Computed values

With PBEsol, we obtain for Sn3STe2 (Cm, #8) (remark: without LO-TO splitting) a highest phonon wavenumber at q = 0 (without LO–TO splitting) of 181 1/cm. Calculations on K2VCl3F (Immm, #71) (spins ferromagnetic) with r²SCAN yield a maximum atom-resolved spin moment of 2.655 μB.